| formula | system | functional | remark | O Bader charge (ground state) [e] | Bader charge of O with the core hole (hole charge included) [e] | number of electrons gained by the adsorbate on core-hole formation from Bader analysis, which overestimates the charge transfer |
|---|---|---|---|---|---|---|
| (101) surface of α-cristobalite SiO2 with a single-silanol density of 4.9 nm⁻² | O atom (in AlCl3HHfO2; bonded to H and Al; accepting an H bond from O) of the adsorbed product of the step Al-O-H* + HfCl4 → Al-O-HfCl3* + HCl (earlier: AlMe3 monomer binds at O-H and loses Me as CH4, then H2O replaces the grafted group's Me with OH, releasing CH4 (twice)), surface coverage 0.61 nm⁻² | r2SCAN on r2SCAN+rVV10 geometries | the product may have lower forms | -1.44 | -0.80 | 0.11 |